Compound  Symmetry  Case  Method  Remark  Total magnetic moment per atom [μB/atom]
Mn3N2  I4/mmm  biaxial ε∥ = +1%, (001) plane  r2SCAN  not the ground state  1.79